Computed values

compound, symmetry, system, functional, work function [eV]
HfCo2Al5, I4/mmm, "(100) surface, 3.9 Å film", PBEsol, 4.37
intermetallic Mg₃RhPt₂, P3̄m1, "(101̄0) face, 7.6 Å thin film", r²SCAN, 3.95
AuAg4, -, "(110) film, about 9 Å thick ({210} on the underlying cubic axes)", BEEF-vdW, 4.34
intermetallic Zr₅Ru, P4/mmm, "(110) face, 9.2 Å thin film", EV93, 3.41